{"formula": "InS2BrO8", "sg": "C2/m, No. 12", "xc": "DFT (r2SCAN)", "ΔE(VB1–VB2) [eV]": 0.40}
{"formula": "Ca2IrC2", "sg": "P-3m1, No. 164", "xc": "DFT (r2SCAN)", "Ca-3d N(EF) per eV per Ca atom": 0.44, "Ir-5d N(EF) per eV per Ir atom": 0.21, "C-2p N(EF) per eV per C atom": 0.22}
{"formula": "Ca3Mg2In4", "sg": "C2/m, No. 12", "xc": "DFT (r2SCAN)", "optical dielectric constant (real part, 633 nm)": -9.0, "optical dielectric constant (imaginary part, 633 nm)": 23}
{"formula": "LiTa3O8", "sg": "C2/c", "xc": "DFT (r2SCAN)", "hole mass 7° off the a-axis [m₀]": 1.2, "hole effective mass at 7 degrees from the direction perpendicular to the ab plane [m₀]": 3.7, "hole effective mass along [010] [m₀]": 6.7}